Calculated properties

With r²SCAN+rVV10, we obtain for the reaction In(CH3)3(g) → In(CH3)2* + CH3* (dissociative adsorption; In(CH3)2 goes to the N atom and CH3 to the Ga atom) at two bonded surface atoms (bare Ga and bare N) on unpassivated clean GaN(11-20) surface (lateral cell area of 1.14 nm²) a transition-state interatomic distance of the In–N bond made in the reaction of 2.21 Å, a transition-state interatomic distance of the C–Ga bond made in the reaction of 2.43 Å, a TS bond length of the In–C bond that is cleaved of 2.28 Å and a lower limit of the transition-state imaginary frequency of 108 cm-1.